DFT results

monoclinic O$_2$IF (Cc) by rev-vdW-DF2 (remark: doubtful: it relaxed to a cell whose proportions differ from the given one's by over 8%) → hole conductivity effective mass (directional harmonic mean) 2.159 m_e
tetragonal Rb$_3$NiO$_2$ (P4$_2$/mnm), spin polarization neglected by r²SCAN → V/N 24.0 A^3/atom
BaSrRu2O6 (Imm2), -0.75% uniaxial strain along [001] by PBEsol+DMFT → maximum long-time d-shell magnetic moment in the paramagnetic phase 1.126 Bohr magnetons, max. d-shell μ$_{inst}$ 1.815 Bohr magnetons, quasiparticle mass enhancement 2.368
Nb3VRh4 (I4/mmm) by r²SCAN → ΔH$_f$ -0.42 eV atom⁻¹
rhombohedral CdSnO$_3$ (R$\bar{3}$c) by HSE → strong-absorption onset (α = 10 μm⁻¹) 3.903 eV, optical reflectivity at a wavelength of 589 nm 11.77 %, optical constant n at 589 nm 2.044, extinction coefficient κ (λ = 589 nm) 0.000, optical constant n at 193 nm 2.196, extinction coefficient κ (λ = 193 nm) 0.441
trigonal Zn$_3$N$_2$ (P$\bar{3}$m1) by HSE (remark: doubtful) → calculated band gap 0.55 eV [observed: Zn3N2 (anti-bixbyite, Ia-3): optical gap = 1.49 eV (direct; sputtered polycrystalline film with about 5 at.% oxygen, Tauc plot)]
tetragonal Ta$_2$CrRu (P4/mmm) by PBEsol+DMFT → maximum long-time d-shell magnetic moment in the paramagnetic phase 0.104 Bohr magnetons, max. d-shell μ$_{inst}$ 1.778 Bohr magnetons, quasiparticle mass enhancement 1.113
orthorhombic K$_2$FeSe$_2$ (Ibam) by r²SCAN+rVV10 (remark: doubtful: it includes the strain energy of another functional's geometry) → ΔH$_f$ -1.04 eV atom⁻¹
orthorhombic Pd$_3$Cu$_3$Ga$_2$ (Pmmm) by GGA-PBEsol → minimum optical phonon frequency ω$_{min}$ at the Γ point (imaginary modes negative) 96.57 cm^-1
tetragonal MgAg$_6$Al (P4/mmm) by GAM → ΔH$_f$ 0.00 eV atom⁻¹
orthorhombic PbSnZnSe$_3$ (Imm2) by SevenNet-0 (machine-learned potential) (remark: without LO-TO splitting) → highest phonon wavenumber at q = 0 (without LO–TO splitting) 148 cm^-1
monoclinic TaAs$_2$ (C2/m), +3% [010] uniaxial strain, lateral dimensions fixed by r²SCAN → calculated band gap 0.00 eV
tetragonal MgLi$_2$GeS$_4$ (I$\bar{4}$2m) by r²SCAN-L → V/N 20.3 A^3/atom
tetragonal Na$_3$CrO$_4$ (I$\bar{4}$2m) by SevenNet-0 (machine-learned potential) → polycrystalline shear modulus in the Voigt-Reuss-Hill approximation 12.70 GPa, Young's modulus (Voigt–Reuss–Hill average) 34.15 GPa, C$_{11}$ 51.84 GPa, C$_{12}$ 28.88 GPa, C$_{13}$ 31.88 GPa, C$_{33}$ 41.35 GPa
LaYO3 (R-3), at 3 GPa by WC → V/N 15.4 A^3/atom
monoclinic Ba$_2$Y$_2$O$_5$ (C2/m) by DFT-LDA (remark: doubtful: it includes the strain energy of another functional's geometry) → ΔH$_f$ -3.41 eV atom⁻¹
tetragonal Ag$_4$In$_3$ (I4/mmm) by MACE-MPA-0 (machine-learned potential) → V/N 20.7 A^3/atom
trigonal NiIr$_2$Si$_2$ (P$\bar{3}$m1), lattice parameters set to RuIr$_2$Si$_2$ values by DFT-LDA → density of electronic states g(E) within roughly 0.2 eV on either side of the Fermi level 0.560 states/eV per atom
rhombohedral Ta$_2$Cr$_3$Ru (R$\bar{3}$m) by RPA@PBEsol (remark: doubtful: it includes the strain energy of another functional's geometry) → ΔH$_f$ -0.13 eV atom⁻¹
rhombohedral ZrNb$_3$Fe (R3m) by PET-OMat-S (machine-learned potential) → ΔH$_f$ 0.10 eV atom⁻¹
rhombohedral SnIn$_6$Te$_{10}$ (R$\bar{3}$m) by DFT-LDA (remark: doubtful: it includes the strain energy of another functional's geometry) → ΔH$_f$ -0.26 eV atom⁻¹
rhombohedral Mg$_3$Cd$_4$Se$_7$ (R3m) by r²SCAN → V/N 27.8 A^3/atom
triclinic Ni$_{12}$AlAgCu$_2$ (P$\bar{1}$), biaxially strained by -1.5% in the (010) plane by EAM (force field) → V/N 11.6 A^3/atom
InOBr (Pmmn) by PET-OMAD-S+D3(BJ) (machine-learned potential) → bulk modulus K 42 GPa